Cu1 Lu2 O4 in I4/mmm / HSE06 hybrid DFT / calculated energy band gap 2.65 eV
O5 Sb1 W1 in P21 / r²SCAN+rVV10 / calculated energy band gap 1.85 eV